Calculated properties

When a Ta$_2$AlC/AlGaAs$_2$ (110) Schottky junction is calculated with r2SCAN with HSE06 band edges (remark: this method failed its lab check), the electron barrier is 0.51 eV and the hole barrier is 1.23 eV.

We ran r2SCAN with HSE06 band edges on a Pd$_5$In$_3$/6H-SiC (0001) Schottky junction (remark: this method failed its lab check) and found that its electron barrier is 1.37 eV and its hole barrier is 1.54 eV.

We ran r2SCAN with HSE06 band edges on a MoB/AlGaAs$_2$ (001) Schottky junction (remark: this method failed its lab check) and found that its electron barrier is 1.00 eV and its hole barrier is 0.74 eV.

When a Ga/InGaP$_2$ (110) Schottky junction is calculated with r2SCAN with HSE06 band edges (remark: this method failed a lab check: a barrier's change between two contacts on one III–V crystal; this method failed a lab check: a barrier's change between two nitrides or other such compounds on Si or Ge), the electron barrier is 0.99 eV and the hole barrier is 0.75 eV.